Simulation summary

Formula, Space group, Case, Method, Result
Cd3ZnS4, Cc, "neutral S vacancy (site 2 of 4), 32-atom cell", DFT (r2SCAN), average outward movement of the atoms coordinating the defect site -0.233 angstrom; maximum host-atom displacement 0.659 angstrom
AuGaS2, R-3m, "O substituting for S, 1 in 14", DFT (r2SCAN), energy of substitution -0.81 eV
La4Sc(101) surface, I4/mmm, 7.2-Å-thick slab, r2SCAN+SOC, vacuum work function 2.78 eV
RuCo2Ni2RhAl6, Pmm2, -, DFT-PBEsol, "energy of mixing ΔE_mix (reference states: RuCo2Ni3Al6 and RuCo2Rh3Al6, both in space group Pmm2) 4.881 meV/atom; Poisson's ratio ν_H in the Hill approximation 0.276; longitudinal sound velocity v_l (polycrystalline) 6.865 km s⁻¹; transverse elastic wave velocity in the polycrystal 3.816 km s⁻¹; Debye temperature derived from elastic moduli 551.0 K"